r2SCAN+rVV10 predicts that a shorted capacitor of polar (Pca21) Hf0.5Zr0.5O2 (001) between N-ended TiN(111) electrodes (8 cation planes thick, ordered alloy, rock-salt TiN strained to fit the film, abrupt single-domain model, polarization counted from cubic fluorite, with 1/2 O added and 1/2 H added for each outermost cation at its top interface, polarized toward the top interface, at the interface that the polarization points toward) (remark: not checked against measurements; an electrode reconstructed) has a H(film)–N(electrode) contacts per unit interface area of 3.8 per nm², a min. contact length (film H to electrode N) of 1.02 Å, a ⟨d⟩ of H(film)–N(electrode) contacts of 1.03 Å, an O(film)–Ti(electrode) contacts per unit interface area of 6.3 per nm², a min. contact length (film O to electrode Ti) of 1.82 Å and a ⟨d⟩ of O(film)–Ti(electrode) contacts of 1.97 Å.